HSE06@PBE run on antimony tritelluride (No. 62), nanosheet, 1 monolayer finished: conduction band minimum below the vacuum level = 3.83 eV
DFT (PBE) run on CuZnS2 (P3m1), (11-20) surface, 9.4 Å film finished: work function φ = 5.81 eV